First-principles data

When an In atom (bonded to 5 O; 2.84 Å from the defect) at interstitial H (charge +1; as a hydroxyl; nearest metals In at 2.7 Å, In at 2.7 Å, In at 2.7 Å, In at 2.8 Å and In at 2.9 Å) in amorphous In2O3 is calculated with r²SCAN (remark: not checked against measurements; a learned potential made the glass; without the cell's charged background, about 0.2 eV higher per unit of positive charge; with the core hole its sign may differ), the In 1s binding energy shift without final-state effects, relative to the In average in the defect-free film is -0.15 eV and the change in the atom's initial-state In 1s binding energy on introducing the defect is 0.26 eV.
When an In atom (bonded to 5 O and 1 H; to 6 O without the defect; 2.08 Å from the defect) at an O vacancy holding one H (charge -1; as H on metal; the missing O was bonded to 3 In and 1 Zn; nearest metals Zn at 1.5 Å, Zn at 1.7 Å, Zn at 1.8 Å, Zn at 2.4 Å and Zn at 3.2 Å) in amorphous InGaZnO4 is calculated with r²SCAN (remark: not checked against measurements; a learned potential made the glass; metals trap two of the electrons, and in HSE06 such forms are almost never as stable as charge +1; includes a lasting rearrangement of the glass; without the cell's charged background, about 0.2 eV higher per unit of positive charge; with the core hole its sign may differ), the In 1s binding energy shift without final-state effects, relative to the In average in the defect-free film is 0.10 eV and the change in the atom's initial-state In 1s binding energy on introducing the defect is 0.42 eV.
When an In atom (bonded to 5 O; 3.52 Å from the defect) at an O vacancy holding two H (charge +2; as one H on metal and a hydroxyl; the missing O was bonded to 3 In; nearest metals In at 1.8 Å, In at 2.2 Å, In at 2.3 Å, In at 3.7 Å and In at 3.7 Å) in amorphous In-Ga oxide (In:Ga = 3:1) is calculated with r²SCAN (remark: not checked against measurements; a learned potential made the glass; without the cell's charged background, about 0.2 eV higher per unit of positive charge; with the core hole its sign may differ), the In 1s binding energy shift without final-state effects, relative to the In average in the defect-free film is 0.05 eV and the change in the atom's initial-state In 1s binding energy on introducing the defect is 0.27 eV.
When an In atom (with a share of the trapped electrons; neighbours O at 2.18, 2.21, 2.27, 2.29 and 2.33 Å; nearest metal In at 2.88 Å; 3.69 Å from the defect) at interstitial H (charge -1; as a hydroxyl; nearest metals Zn at 2.3 Å, Zn at 2.5 Å, In at 2.8 Å, In at 2.8 Å and Zn at 2.9 Å) in amorphous In-Ga-Zn-O (In:Ga:Zn = 3:1:2) is calculated with r²SCAN (remark: not checked against measurements; a learned potential made the glass; it may ionize in a larger cell; metals trap two of the electrons, and in HSE06 such forms are almost never as stable as charge +1; without the cell's charged background, about 0.2 eV higher per unit of positive charge; with the core hole its sign may differ), the In 1s binding energy shift without final-state effects, relative to the In average in the defect-free film is -0.06 eV and the change in the atom's initial-state In 1s binding energy on introducing the defect is -0.08 eV.
We ran r²SCAN on an In atom (bonded to 6 O; 3.57 Å from the defect) at an O vacancy holding one H (charge +1; as H on metal; the missing O was bonded to 2 In and 1 Ga; nearest metals Ga at 1.9 Å, In at 2.0 Å, In at 2.1 Å, Ga at 3.4 Å and In at 3.6 Å) in amorphous indium gallium oxide with an atomic In:Ga ratio of 2:1 (remark: not checked against measurements; a learned potential made the glass; without the cell's charged background, about 0.2 eV higher per unit of positive charge; with the core hole its sign may differ) and found that its In 1s binding energy shift without final-state effects, relative to the In average in the defect-free film is -0.33 eV and its change in the atom's initial-state In 1s binding energy on introducing the defect is -0.04 eV.